[DFT (r2SCAN)] CdNaI3 (R-3, No. 148), ε_biax = -2% in the (0001) plane: hole mass (harmonic mean over directions) = 0.919 m_e
[PBEsol+D3] sulphur dioxide (Aea2, No. 41), external pressure of 2 GPa: hole mass (harmonic mean over directions) = 1.450 m_e
[r2SCAN+D3(BJ)] selenium (C2/c, No. 15), ε_biax = +0.5% in the (001) plane: hole mass (harmonic mean over directions) = 1.561 m_e, energy relative to the unstrained cell = 0.106 meV/atom, mean in-plane stress, positive in tension = 0.151 GPa [experiment: unstrained Se (trigonal, P3121): hole mass 1.4 m_e (density-of-states)]
[DFT (PBEsol)] GaY3O6 (Cmc2_1, No. 36), external pressure of 2.5 GPa (remark: doubtful): hole mass (harmonic mean over directions) = 1.818 m_e
[DFT (PBEsol)] chalcopyrite ZnGeP2 (I-42d), -1.5% biaxial strain in the (110) plane: hole mass (harmonic mean over directions) = 0.202 m_e, energy relative to the unstrained cell = 5.212 meV/atom, mean in-plane stress, positive in tension = -2.793 GPa [experiment: unstrained ZnGeP2 (chalcopyrite, I-42d): hole mass 0.5 m_e]
[MS1] zinc pyrophosphate (P2_1/c, No. 14): hole mass (harmonic mean over directions) = 1.406 m_e
[WC] Sn2PbSrK2O7 (P3, No. 143): hole mass (harmonic mean over directions) = 4.767 m_e
[r2SCAN+rVV10] C6Cl4S4 (P21/c): hole mass (harmonic mean over directions) = 2.814 m_e
[OFR2] 15R-SiC (R3m), -0.8% uniaxial strain along [1-100]: hole mass (harmonic mean over directions) = 0.713 m_e [experiment: unstrained SiC (phase not stated): hole mass 1 m_e (mean value)]
[DFT (PBEsol)] zircon lutetium orthovanadate, +1% [110] uniaxial strain (remark: doubtful): hole mass (harmonic mean over directions) = 6.831 m_e
[DFT (PBEsol)] CdCa2PSb (Cmc2_1, No. 36), +1% [100] uniaxial strain: hole mass (harmonic mean over directions) = 0.344 m_e, energy relative to the unstrained cell = 0.612 meV/atom, uniaxial stress, positive in tension = 0.817 GPa
[MS-B86bl] BaHSeI (P63mc), on the lattice of BaHSI (remark: doubtful): hole mass (harmonic mean over directions) = 2.162 m_e
[DFT (r2SCAN)] TiCaK2Se4 (P-1, No. 2), P-1-ordered: hole mass (harmonic mean over directions) = 0.522 m_e, energy relative to the P2/m order = -27.45 meV/atom
[DFT-LDA] AlCd2CuTe4 (I-42m, No. 121): hole mass (harmonic mean over directions) = 0.176 m_e
[r2SCAN+D3(BJ)] C5H7Br2N5 (Pnma) (remark: doubtful): hole mass (harmonic mean over directions) = 2.184 m_e
[DFT (r2SCAN)] AlB3N4 (Amm2, No. 38): hole mass (harmonic mean over directions) = 1.140 m_e